amorphous Si<sub>3</sub>N<sub>4</sub> with surface densities of 4.3 NH<sub>2</sub> and 4.3 NH per nm², reaction N-[C4H8O]* + Hf(NEtMe)4 → N-Hf(NEtMe)3* + [C4H8O]NEtMe* (Hf(NEtMe)4 = tetrakis(ethylmethylamido)hafnium) at a full inhibitor layer of butanal (bound by butanal → C4H8O*; 0.9 per nm²), 1.16 nm² cell by r2SCAN+rVV10 (remark: not checked against measurements; an unconfirmed saddle; its edge-sharing tetrahedra may be unusually reactive; one patch of a glass that a learned potential made; the slab has a lower form) -> ΔE‡ relative to the separated reactants 1.33 eV
OH-terminated amorphous SiO<sub>2</sub> (4.1 OH nm⁻²), reaction O-[C5H15N2Si]* + MoCl5 → O-MoCl4* + [C5H15N2Si]Cl at a full inhibitor layer of tris(dimethylamino)(methyl)silane (bound by SiMe(NMe2)3 + H* → SiC5H15N2* + C2H7N; 1.4 per nm²), 1.45 nm² cell by HSE06-D3(BJ)//r2SCAN+rVV10 (remark: not checked against measurements; its electronic state is in doubt; one patch of a glass that a learned potential made; the slab has a lower form) -> ΔE‡ relative to the separated reactants 1.22 eV
OH-terminated amorphous Al<sub>2</sub>O<sub>3</sub> (7.2 OH nm⁻²), reaction [C5H7O2]* + Ru(EtCp)2 → EtCp* + [C5H7O2]Ru(EtCp)* (Ru(EtCp)2 = bis(ethylcyclopentadienyl)ruthenium) at a full inhibitor layer of acetylacetone (enol) (bound by Hacac + OH* → C5H7O2* + H2O; 3.6 per nm²), less one molecule per cell,, 1.11 nm² cell by r2SCAN+rVV10 (remark: not checked against measurements; from a constrained structure, not a true saddle; one patch of a glass that a learned potential made; the slab has a lower form) -> ΔE‡ relative to the separated reactants 5.35 eV, activation barrier from the adsorbed state 6.11 eV
bare Mo(110) surface, reaction MoCl5 → MoCl4* + Cl* at a full inhibitor layer of isopropanol (bound by iPrOH → C3H7O* + ½ H2; 3.9 per nm²), less one molecule per cell,, 1.54 nm² cell by optB88-vdW//r2SCAN+rVV10 (remark: not checked against measurements; an unconfirmed saddle; the inhibitors move aside, over an unknown barrier) -> ΔE‡ relative to the separated reactants -5.74 eV